First-principles data

| Formula | Symmetry | System | Method | Remark | Result |
|---|---|---|---|---|---|
| Li2CdIn | Fm-3m | - | SevenNet-0 (machine-learned potential) | - | shear modulus (Hill average) 9.15 GPa; Young's modulus (Hill average) 24.71 GPa; elastic constant C11 31.65 GPa; elastic constant C12 25.57 GPa; elastic constant C44 18.32 GPa; Poisson's ratio (Hill average) 0.351 |
| Sr4Sb2O | I4mm | - | SevenNet-l3i5 (machine-learned potential) | - | shear modulus (Hill average) 18.00 GPa; Young's modulus (Hill average) 46.49 GPa; elastic constant C11 65.51 GPa; elastic constant C12 26.81 GPa; elastic constant C13 23.86 GPa; elastic constant C33 56.11 GPa |
| Tl2PdS2 | Cmc21 | - | PET-OMat-S (machine-learned potential) | - | shear modulus (Hill average) 5.00 GPa; Young's modulus (Hill average) 14.17 GPa; Poisson's ratio (Hill average) 0.416; longitudinal speed of sound in a polycrystal 2.154 km/s; transverse speed of sound in a polycrystal 0.819 km/s; elastic Debye temperature 93.61 K |
| Rb3CoH6 | Fm-3m | - | SevenNet-l3i5 (machine-learned potential) | - | shear modulus (Hill average) 13.85 GPa; Young's modulus (Hill average) 36.01 GPa; elastic constant C11 51.55 GPa; elastic constant C12 19.23 GPa; elastic constant C44 12.49 GPa; Poisson's ratio (Hill average) 0.300 |
| Li2HSbS4 | P1 | - | MACE-MPA-0 (machine-learned potential) | - | shear modulus (Hill average) 9.74 GPa; Young's modulus (Hill average) 24.42 GPa; Poisson's ratio (Hill average) 0.253; longitudinal speed of sound in a polycrystal 3.456 km/s; transverse speed of sound in a polycrystal 1.986 km/s; elastic Debye temperature 233.4 K |
| Pt2Cu4Al | C2/m | - | EAM (force field) | doubtful: it relaxed to a cell whose proportions differ from the given one's by over 8% | shear modulus (Hill average) 33.75 GPa; Young's modulus (Hill average) 93.18 GPa; Poisson's ratio (Hill average) 0.380; longitudinal speed of sound in a polycrystal 3.753 km/s; transverse speed of sound in a polycrystal 1.649 km/s; elastic Debye temperature 236.8 K |
| Hf2Al | I4/mmm | - | PET-OMat-S (machine-learned potential) | - | shear modulus (Hill average) 42.80 GPa; Young's modulus (Hill average) 113.4 GPa; elastic constant C11 126.8 GPa; elastic constant C12 93.47 GPa; elastic constant C13 102.2 GPa; elastic constant C33 120.2 GPa |
| NaHgSe | C2/m | - | MACE-MPA-0 (machine-learned potential) | doubtful: it relaxed to a cell whose proportions differ from the given one's by over 8% | shear modulus (Hill average) 3.69 GPa; Young's modulus (Hill average) 9.61 GPa; Poisson's ratio (Hill average) 0.303; longitudinal speed of sound in a polycrystal 1.591 km/s; transverse speed of sound in a polycrystal 0.845 km/s; elastic Debye temperature 88.15 K |
| Mn7Cr | I4/mmm | - | MACE-MPA-0 (machine-learned potential) | - | shear modulus (Hill average) 73.45 GPa; Young's modulus (Hill average) 172.1 GPa; elastic constant C11 218.9 GPa; elastic constant C12 -23.00 GPa; elastic constant C13 63.28 GPa; elastic constant C33 141.8 GPa |
| SbSnPS6 | R3 | - | MACE-MPA-0 (machine-learned potential) | - | shear modulus (Hill average) 17.63 GPa; Young's modulus (Hill average) 46.28 GPa; elastic constant C11 83.08 GPa; elastic constant C12 45.60 GPa; elastic constant C13 22.89 GPa; elastic constant C33 47.74 GPa |
| Ti7Ru | I4/mmm | - | MACE-MPA-0 (machine-learned potential) | - | shear modulus (Hill average) 27.07 GPa; Young's modulus (Hill average) 75.88 GPa; elastic constant C11 160.3 GPa; elastic constant C12 111.3 GPa; elastic constant C13 110.2 GPa; elastic constant C33 174.9 GPa |
| black orthorhombic CsPbI3 | - | - | r2SCAN | - | shear modulus (Hill average) 6.27 GPa; Young's modulus (Hill average) 16.15 GPa; Poisson's ratio (Hill average) 0.287; longitudinal speed of sound in a polycrystal 2.023 km/s; transverse speed of sound in a polycrystal 1.105 km/s |
| Fe2NiAl2B2 | Cmmm | - | SevenNet-l3i5 (machine-learned potential) | - | shear modulus (Hill average) 76.20 GPa; Young's modulus (Hill average) 198.2 GPa; Poisson's ratio (Hill average) 0.301; longitudinal speed of sound in a polycrystal 6.791 km/s; transverse speed of sound in a polycrystal 3.625 km/s; elastic Debye temperature 558.4 K |
| Ga3AlN3P | Pm | - | PET-MAD-S 1.6 (machine-learned potential) | - | shear modulus (Hill average) 82.21 GPa; Young's modulus (Hill average) 209.4 GPa; Poisson's ratio (Hill average) 0.274; Vickers hardness (empirical estimate) 12.41 GPa; longitudinal speed of sound in a polycrystal 7.317 km/s; transverse speed of sound in a polycrystal 4.083 km/s |
| ordered Ba0.5Ca0.5F | R-3m | - | LDA | - | shear modulus (Hill average) 20.37 GPa; Young's modulus (Hill average) 54.68 GPa; elastic constant C11 89.06 GPa; elastic constant C12 45.63 GPa; elastic constant C13 39.71 GPa; elastic constant C33 91.45 GPa |
| HfRh | P4/mmm | on the lattice of TaRh | PET-OMat-S (machine-learned potential) | - | shear modulus (Hill average) 30.99 GPa; Young's modulus (Hill average) 89.13 GPa; elastic constant C11 363.0 GPa; elastic constant C12 131.8 GPa; elastic constant C13 212.7 GPa; elastic constant C33 325.1 GPa |